formula  symmetry  functional  remark  enthalpy of formation [eV/atom]  experiment
Mn3Co4Ru2Bi3  Imm2  PBEsol  -  0.30  -
monoclinic LaNbO₆Sr₂  C2/m  PBEsol  -  -3.08  -
CaRu2Zn2B  P4/mmm  OFR2  -  -0.24  -
orthorhombic GaInTiZn  Pmmm  vdW-DF-cx  -  -0.27  -
cubic GeLiRuTa  F4̄3m  r2SCAN  -  -0.46  -
orthorhombic Ga₂Ge₂In₂Se₃Te₃  Amm2  LDA  doubtful: it includes the strain energy of another functional's geometry  -0.25  -
Sc3MgO  Pm-3m  PBEsol  -  -1.30  -
monoclinic Al₂MgS₃Se  Cm  LDA  -  -1.19  -
Ta2Ti4C3  P3m1  r2SCAN  -  -0.73  -
trigonal MgTe₄Zn₃  P3m1  SCAN  doubtful: it includes the strain energy of another functional's geometry  -0.58  -
hexagonal AlC₂Zr₅  P6̄m2  SCAN  doubtful: it includes the strain energy of another functional's geometry  -0.66  -
KCaI2Br  P1  r2SCAN  -  -2.05  -
trigonal Ce₂N₂S  P3̄m1  r2SCAN  -  -1.97  -
hexagonal BrHIK  P6₃mc  PET-OMat-S+D3(BJ) (machine-learned potential)  -  -1.07  -
orthorhombic Cd₃SeTe₂  Imm2  PET-OMAD-S+D3(BJ) (machine-learned potential)  -  -0.33  -
CaTeO4  P2/c  GAM  doubtful: it includes the strain energy of another functional's geometry  -1.59  -
orthorhombic magnesium selenate  Pmn2₁  r²SCAN+rVV10  doubtful: it includes the strain energy of another functional's geometry  -1.61  MgSeO4 (phase not stated): formation enthalpy = -968.51 kJ/mol (298 K)
rhombohedral MgPbSSe  R3m  r2SCAN  -  -1.07  -
hexagonal B₈V₃Zr  P6/mmm  r2SCAN  -  -0.82  -
rhombohedral BrPSe  R3m  HSE06+D3(BJ)  -  -0.15  -
Ba4MgTe5  I4/mmm  rSCAN  doubtful: it includes the strain energy of another functional's geometry  -1.77  -
Zn6In2N  Fm-3m  PET-OMat-S (machine-learned potential)  -  0.19  -
orthorhombic GaN₅Y₄  Immm  r2SCAN  -  -1.51  -
orthorhombic GeSiSn  Imm2  SevenNet-l3i5 (machine-learned potential)  -  0.06  -
Y2Zn6Ga  P-3m1  r2SCAN  -  -0.37  -
Ti4PdInC2  P-6m2  PBEsol  -  -0.74  -
monoclinic HfO₆Pb₂Ti  Cm  r2SCAN  -  -2.57  -
rhombohedral Bi₂PdPt₂  R3̄m  TPSS  doubtful: it includes the strain energy of another functional's geometry  -0.16  -
K2CuCl  Cmcm  LDA  -  -0.87  -
trigonal lithium thioindate  P3̄m1  PBEsol  -  -0.92  -
orthorhombic CoW  Pmma  vdW-DF2  -  0.09  -
hexagonal AgLuZn  P6̄2m  r2SCAN  -  -0.32  -